DFT results

formula	space group	functional	magnetic moment [μB per atom]
Ag2 Cd1 Sn1 Te4	I4̄2m	HSE06+D3	0.00